First-principles data

α-quartz SiO$_{2}$ (P3$_{2}$21), F substitutional on O neighboring a S substitutional on O, defect charge of -1 by DFT-r2SCAN → net atomic charge from Bader analysis for one O atom 4.0 Å from the center of the defect -1.61 e, net atomic charge from Bader analysis for one O atom 4.2 Å from the center of the defect -1.61 e, net atomic charge from Bader analysis for one Si atom 4.5 Å from the center of the defect 3.24 e
hydroxylated monoclinic HfO2(-111), with 2.3 terminal OH and 2.3 bridging OH per nm², O atom (bonded to C) of intact adsorbed Mo(CO)6, coverage 0.76 per nm² by r²SCAN on r²SCAN+rVV10 geometries (remark: a bond of the surface opens) → ground-state QTAIM charge of O -1.15 e, Bader charge of O with the core hole (hole charge included) -0.69 e, number of electrons gained by the adsorbate on core-hole formation from Bader analysis, which overestimates the charge transfer 0.16
ZnGaInO$_{4}$ (P2/m), O self-interstitial, row-ordered Ga/Zn, charge state 0, at the O site coordinated to 1 Ga (1.94 Å) and 3 In (2.21–2.23 Å) by DFT-r2SCAN → net atomic charge from Bader analysis for one O atom 0.0 Å from the center of the defect -0.71 e, net atomic charge from Bader analysis for one O atom 1.5 Å from the center of the defect -0.70 e, net atomic charge from Bader analysis for one Ga atom 1.9 Å from the center of the defect 1.95 e, net atomic charge from Bader analysis for one In atom 2.2 Å from the center of the defect 1.95 e, net atomic charge from Bader analysis for one O atom 2.5 Å from the center of the defect -1.29 e, mean Bader charge on 4 O atoms at 2.9 Å from the defect centre -1.29 e
corundum (Al$_{2}$O$_{3}$), Zn substitutional on Al neighboring an O-site vacancy, charge -1, atom: O with 3 Al at 1.81 to 1.91 Å and 1 Zn at 2.06 Å, 2.1 Å from the defect by DFT-r2SCAN → O Bader charge q (ground state) -1.61 e, O Bader charge variation ΔQ with respect to the perfect lattice 0.07 e